Simulation summary

Q: What does r²SCAN give for La₃Rh₄Bi₂Sb₂ (space group P3̄m1)?
A: The E_form is -0.82 eV atom⁻¹.

Q: What does r²SCAN give for Pb₂Rh₂O₇ pyrochlore?
A: The E_form is -1.11 eV atom⁻¹.